Calculated properties

ωB97M-V/SMD//B3LYP-D4 run on TS1 for Zr–O cleavage by HF in the ZrO2 cluster model Zr(OH)3-OZr(OH)3 in aqueous solution, no further explicit waters, etchant at 1 mol/L, a path on which the metal first binds the new group; at this point: Zr-F forms and H transfer finished: Wiberg bond order between the central Zr and the leaving O = 0.84, IAO charge on the central Zr atom = 1.81 e, IAO charge on the leaving O = -0.83 e, Wiberg bond order of the Zr–F bond being formed = 0.05
rev-vdW-DF2 run on α-cristobalite SiO2(101) slab bearing 4.9 single silanols (≡Si-OH) per square nanometer of surface, band of the Si-O stretch of OH bonded to Si and Zn (one mode per cell) at the reacting site before the step Zn-O-H* + Hf(NMe2)4 → Zn-O-Hf(NMe2)3* + HNMe2 (earlier: ZnMe2 binds at O-H and loses Me as CH4, then H2O replaces the grafted group's Me with OH, releasing CH4), 1.6 nm² cell (remark: not checked against measurements) finished: IIR per cell (E ⊥ surface) = 31 km/mol
HSE06 ΔSCF on r²SCAN geometries run on amorphous Ga-Zn mixed oxide with a molar Ga-to-Zn ratio of 5:1, Ga atom (neighbours O at 1.85, 1.88, 1.90 and 1.94 Å; nearest metal Ga at 2.87 Å; 3.09 Å from the defect) at interstitial H (charge +1; as a hydroxyl; nearest metals Ga at 2.4 Å, Zn at 2.5 Å, Ga at 3.0 Å, Ga at 3.1 Å and Ga at 3.2 Å) (remark: not checked against measurements; a learned potential made the glass; without the cell's charged background, about 0.2 eV higher per unit of positive charge) finished: XPS chemical shift ΔEb of the Ga 2p level relative to its mean in the defect-free film = 0.44 eV
B3LYP-D4/C-PCM with 12 explicit outer waters run on aqueous [Ce(C3H5O3)(H2O)7]²⁺, tricapped trigonal prismatic, doublet, ligand bound by 1 alcohol OH and 1 carboxyl O, protonated at coordinated alcohol O; ligand, in any protonation state: L-lactate finished: mean cerium–carboxyl oxygen bond length = 2.474 Å, d_mean(Ce–OH_alc) = 2.541 Å, average Ce–O distance to the coordinated water molecules = 2.634 Å, number of hydrogen bonds accepted from the solute by outer-shell water molecules = 13, hydrogen-bond number NHB (donor: outer waters, acceptor: solute) = 5